First-principles data

| crystal | functional | remark | ΔE_ads relative to the free atom, after incorporation into or rearrangement of the surface [eV] |
|---|---|---|---|
| individual Co ad-atom on Co(0001) whose topmost layer has one in four atoms replaced by Bi | RPBE | the same calculation in r2SCAN+rVV10 missed its lab check on metal adatoms; the added element's arrangement is assumed; one such structure, met by chance | -4.546 |